{"formula": "tetragonal Sc2Zr2Ag", "sg": "#139", "case": "neutral silver vacancy defect (Vac_Ag), 25-atom host supercell", "xc": "r2SCAN+D3(BJ)-ATM", "DOS near EF (about ±0.4 eV) [states/eV per atom]": 1.242}
{"formula": "Rh8Pt", "sg": "I4/mmm", "case": "(100) surface, 8.1 Å film", "xc": "PBEsol", "DOS near EF (about ±0.2 eV) [states/eV per atom]": 1.735}
{"formula": "ZrSnS4", "case": "neutral Sn-on-Zr antisite in a sheet, 36-atom cell, from the pure elements", "xc": "PBEsol", "defect formation enthalpy ΔHf [eV]": 3.70}
{"formula": "triclinic SrLaCuTe3", "sg": "#2", "case": "neutral copper-on-lanthanum antisite (Cu_La), relative to the pure elements, supercell of 36 atoms", "xc": "HSE06", "remark": "doubtful: it includes the strain energy of another functional's geometry", "defect formation enthalpy ΔHf [eV]": 6.16}
{"formula": "Sc6MgZnO2", "sg": "Fm-3m", "xc": "r2SCAN+D3(BJ)", "calculated Eg [eV]": 0.00}
{"formula": "LaBiO3", "sg": "P21/c", "case": "neutral Bi vacancy, 40-atom cell", "xc": "LDA", "cell spin magnetic moment [μB]": 1, "max. atomic spin moment ms [μB]": 0.196}
{"formula": "FrKI2", "sg": "R-3m", "case": "(10-10) surface, 12.0 Å film", "xc": "HSE06", "ionisation energy [eV]": 5.14}
{"formula": "orthorhombic HfRuSi(010) surface", "sg": "#62", "case": "t_film = 6.1 Å", "xc": "r2SCAN+SOC", "surface energy σ [J m⁻²]": 2.62}
{"formula": "La2ZnPtO6", "sg": "C2/m", "case": "Ga substituting for Zn, 1 in 4", "xc": "r2SCANh", "calculated gap between the highest occupied and lowest unoccupied levels [eV]": 0.000}
{"formula": "rhombohedral Ba2PdAu6Si(10-10) surface", "sg": "#166", "case": "t_film = 7.6 Å", "xc": "PBEsol", "electron work function [eV]": 4.07}
{"formula": "cubic Al5S8(001) surface", "sg": "#216", "case": "t_film = 14.7 Å", "xc": "optB88-vdW", "remark": "doubtful: it includes the strain energy of another functional's geometry", "surface energy σ [J m⁻²]": 0.40}
{"formula": "Ni4Au2Si7", "sg": "C2/m", "case": "(001) surface, 22.4 Å film", "xc": "HSE06", "electron work function [eV]": 4.97}
{"formula": "Mg4NiCu", "sg": "P4/mcc", "case": "(101) surface, 4.0 Å film", "xc": "HSE06", "remark": "doubtful", "DOS near EF (about ±0.2 eV) [states/eV per atom]": 0.415}
{"formula": "cubic Ir7Ga", "sg": "#225", "case": "nickel substituting for iridium (Ni_Ir) (next to 12 Ir), dopant: Ni, 14.3%", "xc": "HSE06", "DOS near EF (about ±0.4 eV) [states/eV per atom]": 0.891}
{"formula": "InI2", "case": "(001) thin film, around 11 angstroms thick, outermost iodine swapped out for chlorine", "xc": "HSE06", "calculated Eg [eV]": 2.76}
{"formula": "MgLa2NbO6", "sg": "R-3", "case": "(11-20) surface, 8.6 Å film", "xc": "HSE06", "calculated Eg [eV]": 0.00}
{"formula": "hexagonal IrZnGa", "sg": "#189", "xc": "PBEsol", "DOS near EF (about ±0.4 eV) [states/eV per atom]": 0.371}
{"formula": "tetragonal HfNi12Al3", "sg": "#123", "case": "silver substituting for nickel (Ag_Ni) (site 3 of 5), dopant: Ag, 8.33%", "xc": "HSE06", "DOS near EF (about ±0.4 eV) [states/eV per atom]": 0.214, "spin polarisation near the Fermi level [%]": 5.80, "cell spin magnetic moment [μB]": 2.599, "max. atomic spin moment ms [μB]": 0.704}
{"formula": "Hf2WIrO8", "sg": "Cmmm", "case": "neutral W-on-Hf antisite, 24-atom cell", "xc": "r2SCANh", "calculated maximum bandgap in the neighbourhood of the Fermi energy [eV]": 0.641, "calculated gap between the highest occupied and lowest unoccupied levels [eV]": 0.641, "cell spin magnetic moment [μB]": 2, "max. atomic spin moment ms [μB]": 0.992}
{"formula": "orthorhombic Ca5Pd2Ge", "sg": "#69", "case": "copper substituting for palladium (Cu_Pd), substituted fraction x = 1/8", "xc": "N12", "DOS near EF (about ±0.4 eV) [states/eV per atom]": 0.569}
{"formula": "ZnGa4Al5", "sg": "P-1", "xc": "HSE12s", "DOS near EF (about ±0.4 eV) [states/eV per atom]": 0.322}
{"formula": "tetragonal Ba2SrIn", "sg": "#99", "case": "calcium substituting for barium (Ca_Ba) (12-fold site), substituted fraction x = 1/16", "xc": "r2SCAN", "DOS near EF (about ±0.4 eV) [states/eV per atom]": 1.102}
{"formula": "orthorhombic CoGe(001) surface", "sg": "#62", "case": "t_film = 12.1 Å", "xc": "r2SCAN+rVV10", "surface energy σ [J m⁻²]": 2.29}
{"formula": "monoclinic Sr2As3P3", "sg": "#8", "xc": "HSE06", "remark": "doubtful: it includes the strain energy of another functional's geometry", "enthalpy of mixing ΔH_mix from the C2/m end members SrP3 and SrAs3 [meV per atom]": 35.31}